First-principles data

[r2SCAN] amorphous In-Ga-Zn oxide (In:Ga:Zn = 2:1:1), Ga atom (neighbours O at 1.84, 1.86 and 1.95 Å; nearest metal Zn at 2.83 Å; 1.81 Å from the defect) with the most spin in its sphere at an O vacancy (charge +1; the missing O was bonded to 1 Ga and 2 Zn; nearest metals Ga at 1.8 Å, Zn at 2.0 Å, Zn at 2.8 Å, Zn at 3.0 Å and Zn at 3.3 Å) (remark: a learned potential made the glass; this form is never the stable one in HSE06): net s spin on the atom (in its PAW sphere) = 0.116 electrons, net p spin on the atom (in its PAW sphere) = 0.121 electrons, net d spin on the atom (in its PAW sphere) = 0.004 electrons
[LAK on r2SCAN geometries] low-density a-InGaZnO4 model with ρ = 5.24 g·cm⁻³, O atom (neighbours Ga at 1.86 Å (which has 3 O), Ga at 1.88 Å (4 O), In at 2.24 Å (6 O); 3.08 Å from the defect) at an O vacancy (charge +1; the missing O was bonded to 1 Ga and 2 Zn; nearest metals Ga at 1.9 Å, Zn at 2.3 Å, Zn at 2.3 Å, Zn at 3.1 Å and In at 3.7 Å) (remark: a learned potential made the glass; this form is never the stable one in HSE06): net s spin on the atom (in its PAW sphere) = 0.009 electrons, net p spin on the atom (in its PAW sphere) = 0.046 electrons
[HSE06 on r2SCAN geometries] a-InZnO (In:Zn = 1:5), Zn atom (neighbours O at 1.91, 1.95 and 1.96 Å; H at 1.73 Å; nearest metal Zn at 2.97 Å; 1.73 Å from the defect) at interstitial H (charge 0; as H on metal; nearest metals Zn at 1.7 Å, Zn at 1.7 Å, Zn at 2.4 Å, Zn at 2.7 Å and Zn at 2.8 Å) (remark: a learned potential made the glass; this form is never the stable one in HSE06): net s spin on the atom (in its PAW sphere) = -0.007 electrons, net p spin on the atom (in its PAW sphere) = 0.017 electrons, net d spin on the atom (in its PAW sphere) = 0.046 electrons
[LAK on r2SCAN geometries] a-GaZnO (Ga:Zn = 1:1), O atom (neighbours Ga at 1.87 Å (which has 4 O), Ga at 1.89 Å (3 O), Ga at 1.93 Å (4 O); 2.81 Å from the defect) at an O vacancy (charge +1; the missing O was bonded to 2 Ga and 1 Zn; nearest metals Ga at 1.8 Å, Zn at 2.1 Å, Ga at 2.6 Å, Zn at 3.2 Å and Ga at 3.5 Å) (remark: a learned potential made the glass; this form is never the stable one in HSE06): net s spin on the atom (in its PAW sphere) = 0.007 electrons, net p spin on the atom (in its PAW sphere) = 0.045 electrons
[LAK on r2SCAN geometries] non-crystalline In2O3, In atom (neighbours O at 2.04, 2.14, 2.15 and 2.16 Å; nearest metal In at 3.21 Å; 2.18 Å from the defect) at an O vacancy (charge +1; the missing O was bonded to 4 In; nearest metals In at 2.0 Å, In at 2.2 Å, In at 2.3 Å, In at 2.7 Å and In at 3.4 Å) (remark: a learned potential made the glass; it may ionize in a larger cell; this form is never the stable one in HSE06): net s spin on the atom (in its PAW sphere) = 0.029 electrons, net p spin on the atom (in its PAW sphere) = 0.027 electrons, net d spin on the atom (in its PAW sphere) = 0.008 electrons
[LAK on r2SCAN geometries] a-InGaZnO (In:Ga:Zn = 1:3:6), In atom (neighbours O at 2.06, 2.09, 2.15, 2.15 and 2.20 Å; nearest metal Zn at 2.97 Å; 5.11 Å from the defect) at an O vacancy holding one H (charge 0; as H on metal; the missing O was bonded to 1 In, 2 Ga and 1 Zn; nearest metals Ga at 1.7 Å, Ga at 1.9 Å, Zn at 1.9 Å, In at 2.6 Å and Ga at 3.2 Å) (remark: a learned potential made the glass; this form is never the stable one in HSE06): net s spin on the atom (in its PAW sphere) = 0.002 electrons, net p spin on the atom (in its PAW sphere) = 0.002 electrons, net d spin on the atom (in its PAW sphere) = 0.001 electrons
[r2SCAN] a-InGaZnO (In:Ga:Zn = 1:1:2), O atom (neighbours Zn at 1.97 Å (which has 3 O), Zn at 2.03 Å (4 O), In at 2.17 Å (5 O), In at 2.43 Å (4 O); 3.01 Å from the defect) at an O vacancy (charge +1; the missing O was bonded to 1 In and 2 Zn; nearest metals Zn at 1.9 Å, In at 2.0 Å, Zn at 2.4 Å, Zn at 2.8 Å and In at 3.4 Å) (remark: a learned potential made the glass; this form is never the stable one in HSE06): net s spin on the atom (in its PAW sphere) = 0.008 electrons, net p spin on the atom (in its PAW sphere) = 0.062 electrons
[HSE06 on r2SCAN geometries] amorphous In-Ga-Zn oxide (In:Ga:Zn = 4:2:3), Ga atom (neighbours O at 1.81, 1.87 and 1.91 Å; nearest metal Zn at 2.95 Å; 1.91 Å from the defect) with the most spin in its sphere at an O vacancy (charge +1; the missing O was bonded to 1 In, 1 Ga and 1 Zn; nearest metals Ga at 1.9 Å, Zn at 2.4 Å, In at 2.5 Å, Zn at 2.9 Å and In at 3.5 Å) (remark: a learned potential made the glass; it may ionize in a larger cell; this form is never the stable one in HSE06): net s spin on the atom (in its PAW sphere) = 0.134 electrons, net p spin on the atom (in its PAW sphere) = 0.113 electrons, net d spin on the atom (in its PAW sphere) = 0.007 electrons
[r2SCAN] a-GaZnO (Ga:Zn = 5:1), O atom (neighbours Ga at 1.87 Å (which has 4 O), Ga at 1.94 Å (4 O), Zn at 2.06 Å (4 O), Ga at 2.26 Å (5 O); 2.4 Å from the defect) at an O vacancy (charge +1; the missing O was bonded to 3 Ga; nearest metals Ga at 1.9 Å, Ga at 2.1 Å, Ga at 2.4 Å, Ga at 2.4 Å and Ga at 3.2 Å) (remark: a learned potential made the glass; this form is never the stable one in HSE06): net s spin on the atom (in its PAW sphere) = 0.006 electrons, net p spin on the atom (in its PAW sphere) = 0.074 electrons
[HSE06 on r2SCAN geometries] a-InGaZnO (In:Ga:Zn = 1:1:4), O atom (neighbours Zn at 1.98 Å (which has 4 O), Zn at 2.00 Å (4 O), Zn at 2.01 Å (3 O), Zn at 2.09 Å (4 O); 2.47 Å from the defect) at an O vacancy (charge +1; the missing O was bonded to 3 Zn; nearest metals Zn at 1.9 Å, Zn at 1.9 Å, Zn at 2.5 Å, Zn at 3.0 Å and Zn at 3.0 Å) (remark: a learned potential made the glass; it may ionize in a larger cell; this form is never the stable one in HSE06): net s spin on the atom (in its PAW sphere) = 0.009 electrons, net p spin on the atom (in its PAW sphere) = 0.023 electrons
[HSE06 on r2SCAN geometries] a-InGaZnO (In:Ga:Zn = 2:1:3), In atom (neighbours O at 2.08, 2.15, 2.23 and 2.43 Å; H at 2.02 Å; nearest metal Zn at 3.04 Å; 2.02 Å from the defect) at an O vacancy holding one H (charge 0; as H on metal; the missing O was bonded to 2 In and 1 Zn; nearest metals Zn at 1.8 Å, In at 2.1 Å, In at 2.3 Å, In at 3.4 Å and Zn at 3.4 Å) (remark: a learned potential made the glass; it may ionize in a larger cell; this form is never the stable one in HSE06): net s spin on the atom (in its PAW sphere) = 0.061 electrons, net p spin on the atom (in its PAW sphere) = 0.038 electrons, net d spin on the atom (in its PAW sphere) = 0.009 electrons
[HSE06 on r2SCAN geometries] a-InGaZnO (In:Ga:Zn = 2:1:2), In atom (neighbours O at 2.08, 2.13, 2.13, 2.17, 2.34 and 2.50 Å; nearest metal Ga at 2.88 Å; 5.6 Å from the defect) at an O vacancy (charge +1; the missing O was bonded to 1 In, 1 Ga and 1 Zn; nearest metals In at 2.1 Å, Zn at 2.2 Å, Ga at 2.5 Å, Zn at 3.4 Å and Zn at 3.5 Å) (remark: a learned potential made the glass; it may ionize in a larger cell; this form is never the stable one in HSE06): net s spin on the atom (in its PAW sphere) = 0.003 electrons, net p spin on the atom (in its PAW sphere) = 0.002 electrons, net d spin on the atom (in its PAW sphere) = 0.001 electrons
[HSE06 on r2SCAN geometries] a-InZnO (In:Zn = 2:1), O atom (neighbours Zn at 1.97 Å (which has 4 O), Zn at 2.03 Å (5 O), In at 2.16 Å (6 O), In at 2.17 Å (6 O); 2.36 Å from the defect) at interstitial H (charge 0; as H on metal; nearest metals Zn at 1.8 Å, Zn at 1.9 Å, Zn at 2.4 Å, In at 2.6 Å and In at 2.9 Å) (remark: a learned potential made the glass; the structure isn't a minimum in HSE06; this form is never the stable one in HSE06): net s spin on the atom (in its PAW sphere) = 0.003 electrons, net p spin on the atom (in its PAW sphere) = 0.069 electrons
[HSE06 on r2SCAN geometries] a-InZnO (In:Zn = 5:1), H atom (neighbours Zn at 1.72 Å (which has 3 O), In at 2.10 Å (5 O); nearest O at 2.60 and 2.63 Å; H at 1.74 Å) with the most spin in its sphere at an O vacancy holding two H (charge +1; as two H on metals; the missing O was bonded to 4 In and 1 Zn; nearest metals Zn at 1.9 Å, In at 2.4 Å, In at 2.6 Å, In at 2.8 Å and In at 2.8 Å) (remark: a learned potential made the glass; the structure isn't a minimum in HSE06; this form is never the stable one in HSE06): net s spin on the atom (in its PAW sphere) = 0.172 electrons
[HSE06 on r2SCAN geometries] a-InGaZnO (In:Ga:Zn = 5:1:6), In atom (neighbours O at 2.13, 2.14, 2.14, 2.15 and 2.38 Å; nearest metal In at 3.06 Å; 2.05 Å from the defect) at an O vacancy (charge +1; the missing O was bonded to 2 In and 2 Zn; nearest metals In at 1.7 Å, In at 2.1 Å, Zn at 2.4 Å, Zn at 2.7 Å and Zn at 2.9 Å) (remark: a learned potential made the glass; it may ionize in a larger cell; this form is never the stable one in HSE06): net s spin on the atom (in its PAW sphere) = 0.029 electrons, net p spin on the atom (in its PAW sphere) = 0.022 electrons, net d spin on the atom (in its PAW sphere) = 0.011 electrons
[LAK on r2SCAN geometries] a-InGaZnO (In:Ga:Zn = 1:4:1), Zn atom (neighbours O at 1.90, 1.99, 2.01 and 2.13 Å; H at 1.74 Å; nearest metal Zn at 2.96 Å; 1.74 Å from the defect) at interstitial H (charge 0; as H on metal; nearest metals Zn at 1.7 Å, Zn at 1.8 Å, Ga at 2.9 Å, Ga at 3.0 Å and In at 3.1 Å) (remark: a learned potential made the glass; the structure isn't a minimum in HSE06; this form is never the stable one in HSE06): net s spin on the atom (in its PAW sphere) = -0.011 electrons, net p spin on the atom (in its PAW sphere) = 0.005 electrons, net d spin on the atom (in its PAW sphere) = 0.082 electrons
[HSE06 on r2SCAN geometries] a-InGaO (In:Ga = 1:2), In atom (neighbours O at 2.07, 2.08, 2.12, 2.14 and 2.39 Å; nearest metal Ga at 3.14 Å; 5.3 Å from the defect) at an O vacancy (charge +1; the missing O was bonded to 1 In and 2 Ga; nearest metals Ga at 1.7 Å, In at 1.9 Å, Ga at 2.3 Å, In at 2.7 Å and Ga at 3.5 Å) (remark: a learned potential made the glass; this form is never the stable one in HSE06): net s spin on the atom (in its PAW sphere) = 0.002 electrons, net p spin on the atom (in its PAW sphere) = 0.001 electrons, net d spin on the atom (in its PAW sphere) = 0.000 electrons
[r2SCAN] a-InZnO (In:Zn = 1:3), H atom (neighbours Zn at 1.74 Å (which has 5 O), Zn at 1.84 Å (4 O); nearest O at 2.30 and 2.35 Å) with the most spin in its sphere at interstitial H (charge 0; as H on metal; nearest metals Zn at 1.7 Å, Zn at 1.8 Å, Zn at 2.8 Å, Zn at 2.9 Å and In at 2.9 Å) (remark: a learned potential made the glass; the structure isn't a minimum in HSE06; this form is never the stable one in HSE06): net s spin on the atom (in its PAW sphere) = 0.196 electrons
[HSE06 on r2SCAN geometries] a-InGaO (In:Ga = 1:5), Ga atom (neighbours O at 1.86, 1.88, 1.94, 1.97 and 2.25 Å; nearest metal Ga at 3.02 Å; 4.72 Å from the defect) at an O vacancy (charge +1; the missing O was bonded to 1 In and 2 Ga; nearest metals Ga at 1.7 Å, In at 1.9 Å, Ga at 2.3 Å, Ga at 3.2 Å and Ga at 3.4 Å) (remark: a learned potential made the glass; this form is never the stable one in HSE06): net s spin on the atom (in its PAW sphere) = 0.003 electrons, net p spin on the atom (in its PAW sphere) = 0.003 electrons, net d spin on the atom (in its PAW sphere) = 0.001 electrons
[HSE06 on r2SCAN geometries] a-GaZnO (Ga:Zn = 1:5), Zn atom (neighbours O at 1.95, 1.96, 1.98 and 2.12 Å; nearest metal Zn at 2.75 Å; 2.27 Å from the defect) at an O vacancy (charge +1; the missing O was bonded to 1 Ga and 3 Zn; nearest metals Ga at 1.8 Å, Zn at 2.3 Å, Zn at 2.3 Å, Zn at 2.4 Å and Zn at 3.5 Å) (remark: a learned potential made the glass; this form is never the stable one in HSE06): net s spin on the atom (in its PAW sphere) = 0.000 electrons, net p spin on the atom (in its PAW sphere) = 0.002 electrons, net d spin on the atom (in its PAW sphere) = 0.006 electrons
[LAK on r2SCAN geometries] non-crystalline Ga2O3, Ga atom (neighbours O at 1.81, 1.86, 1.93 and 1.98 Å; nearest metal Ga at 2.94 Å; 4.92 Å from the defect) at an O vacancy (charge +1; the missing O was bonded to 3 Ga; nearest metals Ga at 1.8 Å, Ga at 1.8 Å, Ga at 1.9 Å, Ga at 3.4 Å and Ga at 3.5 Å) (remark: a learned potential made the glass; this form is never the stable one in HSE06): net s spin on the atom (in its PAW sphere) = 0.002 electrons, net p spin on the atom (in its PAW sphere) = 0.002 electrons, net d spin on the atom (in its PAW sphere) = 0.001 electrons
[LAK on r2SCAN geometries] a-InGaZnO (In:Ga:Zn = 3:2:1), H atom (neighbours In at 2.45 Å (which has 4 O); nearest O at 2.40 and 2.61 Å; H at 0.766 Å) at an O vacancy holding two H (charge +1; as H2; the missing O was bonded to 2 In, 1 Ga and 1 Zn; nearest metals Ga at 2.0 Å, Zn at 2.6 Å, In at 2.8 Å, In at 3.1 Å and In at 3.6 Å) (remark: a learned potential made the glass; it may ionize in a larger cell; this form is never the stable one in HSE06): net s spin on the atom (in its PAW sphere) = 0.035 electrons
[r2SCAN] a-InGaZnO (In:Ga:Zn = 1:3:2), Ga atom (neighbours O at 1.86, 1.86, 1.89 and 1.98 Å; nearest metal Ga at 2.98 Å; 2.1 Å from the defect) at an O vacancy (charge +1; the missing O was bonded to 1 In and 2 Ga; nearest metals In at 2.1 Å, Ga at 2.1 Å, Ga at 2.8 Å, Ga at 3.2 Å and Ga at 3.3 Å) (remark: a learned potential made the glass; it may ionize in a larger cell; this form is never the stable one in HSE06): net s spin on the atom (in its PAW sphere) = 0.010 electrons, net p spin on the atom (in its PAW sphere) = 0.008 electrons, net d spin on the atom (in its PAW sphere) = 0.008 electrons
[HSE06 on r2SCAN geometries] a-InGaZnO (In:Ga:Zn = 1:2:1), H atom (neighbours Ga at 1.71 Å (which has 3 O); nearest O at 2.25 and 2.35 Å) with the most spin in its sphere at interstitial H (charge 0; as H on metal; nearest metals Ga at 1.7 Å, Ga at 2.7 Å, In at 2.9 Å, Ga at 3.0 Å and Ga at 3.1 Å) (remark: a learned potential made the glass; this form is never the stable one in HSE06): net s spin on the atom (in its PAW sphere) = 0.260 electrons
[HSE06 on r2SCAN geometries] a-InGaZnO (In:Ga:Zn = 5:1:3), O atom (neighbours Ga at 1.82 Å (which has 3 O), Zn at 2.01 Å (5 O), Zn at 2.02 Å (5 O), In at 2.40 Å (6 O); 2.68 Å from the defect) at an O vacancy (charge +1; the missing O was bonded to 2 In, 1 Ga and 1 Zn; nearest metals Ga at 1.8 Å, Zn at 2.0 Å, In at 2.5 Å, In at 3.0 Å and Ga at 3.5 Å) (remark: a learned potential made the glass; this form is never the stable one in HSE06): net s spin on the atom (in its PAW sphere) = 0.003 electrons, net p spin on the atom (in its PAW sphere) = 0.053 electrons
[r2SCAN] a-InZnO (In:Zn = 1:1), O atom (neighbours Zn at 1.93 Å (which has 4 O), In at 2.06 Å (3 O), In at 2.17 Å (5 O); 3.54 Å from the defect) at an O vacancy (charge +1; the missing O was bonded to 3 In; nearest metals In at 1.9 Å, In at 2.1 Å, In at 2.7 Å, Zn at 3.0 Å and Zn at 3.3 Å) (remark: a learned potential made the glass; this form is never the stable one in HSE06): net s spin on the atom (in its PAW sphere) = 0.003 electrons, net p spin on the atom (in its PAW sphere) = 0.070 electrons
[r2SCAN] a-GaZnO (Ga:Zn = 1:2), H atom (neighbours Zn at 1.62 Å (which has 3 O), Zn at 1.89 Å (3 O), Zn at 2.24 Å (4 O); nearest O at 2.62 and 2.66 Å) at an O vacancy holding one H (charge 0; as H on metal; the missing O was bonded to 1 Ga and 3 Zn; nearest metals Zn at 1.7 Å, Zn at 1.9 Å, Zn at 2.3 Å, Ga at 2.7 Å and Zn at 3.3 Å) (remark: a learned potential made the glass; this form is never the stable one in HSE06): net s spin on the atom (in its PAW sphere) = 0.006 electrons
[HSE06 on r2SCAN geometries] amorphous In-Ga-Zn oxide (In:Ga:Zn = 3:1:1), H atom (neighbours In at 1.77 Å (which has 4 O), Ga at 2.02 Å (4 O); nearest O at 2.36 and 2.60 Å) at an O vacancy holding two H (charge +1; as two H on metals; the missing O was bonded to 1 In and 3 Zn; nearest metals Zn at 2.0 Å, Zn at 2.1 Å, In at 2.2 Å, Zn at 2.8 Å and Zn at 3.3 Å) (remark: a learned potential made the glass; the structure isn't a minimum in HSE06; this form is never the stable one in HSE06): net s spin on the atom (in its PAW sphere) = 0.048 electrons